DFT results

| Crystal | Symmetry | System | Functional | Result |
|---|---|---|---|---|
| roquesite (CuInS2) | - | (110) facet, film 3.9 angstroms in thickness | PBE | mean NN distance 2.322 angstrom; film thickness t from the outermost nuclear positions 2.512 angstrom; shortest interatomic distance d_min 2.223 angstrom |
| tetragonal O2Zr | - | (100) facet, film 9.0 angstroms in thickness | r2SCAN | mean NN distance 2.061 angstrom; film thickness t from the outermost nuclear positions 7.331 angstrom; shortest interatomic distance d_min 2.018 angstrom |
| Co4Fe | C2/m, monoclinic | (100) facet, film 7.1 angstroms in thickness | PBEsol | mean NN distance 2.397 angstrom; film thickness t from the outermost nuclear positions 6.194 angstrom; shortest interatomic distance d_min 2.388 angstrom |
| ordered Sn0.5Ge0.5Te | Cm, monoclinic | (010) facet, film 4.3 angstroms in thickness | PBEsol | mean NN distance 2.805 angstrom; film thickness t from the outermost nuclear positions 2.254 angstrom; shortest interatomic distance d_min 2.757 angstrom |
| ordered Zr0.5Ti0.5SSe | Pm, monoclinic | sheet, 1-layer | PBE+D3(BJ) | mean NN distance 2.499 angstrom; vertical height h between the lowest and highest atoms 3.068 angstrom; cell length a 3.569 angstrom; b-axis length 6.174 angstrom |
| ClRe3Se4 | P-1, triclinic | sheet, 1-layer | PBE+D3(BJ) | mean NN distance 2.479 angstrom; vertical height h between the lowest and highest atoms 7.964 angstrom; cell length a 6.572 angstrom; b-axis length 6.599 angstrom |
| CMoNTa | P3m1, trigonal | (11-20) facet, film 8.7 angstroms in thickness | PBEsol | mean NN distance 2.095 angstrom; film thickness t from the outermost nuclear positions 7.094 angstrom; shortest interatomic distance d_min 2.028 angstrom |
| rock salt BaS | - | (110) facet, film 15.7 angstroms in thickness | PBEsol | mean NN distance 3.096 angstrom; film thickness t from the outermost nuclear positions 13.25 angstrom; shortest interatomic distance d_min 3.037 angstrom |
| SeTe5 | C2, monoclinic | (100) facet, film 11.8 angstroms in thickness | PBEsol | mean NN distance 2.739 angstrom; film thickness t from the outermost nuclear positions 10.40 angstrom; shortest interatomic distance d_min 2.620 angstrom |
| ordered In0.75Ga0.25Te | I-42m, tetragonal | (100) facet, film 8.2 angstroms in thickness | LDA | mean NN distance 2.814 angstrom; film thickness t from the outermost nuclear positions 7.021 angstrom; shortest interatomic distance d_min 2.605 angstrom |
| HfTi4N5 | Immm | (001) surface, 15.3 Å film | PBE | mean NN distance 2.086 angstrom; film thickness t from the outermost nuclear positions 13.74 angstrom; shortest interatomic distance d_min 2.011 angstrom |
| Mg2PdZn | Fm-3m, cubic | (110) facet, film 4.6 angstroms in thickness | PBE | mean NN distance 2.708 angstrom; film thickness t from the outermost nuclear positions 2.723 angstrom; shortest interatomic distance d_min 2.684 angstrom |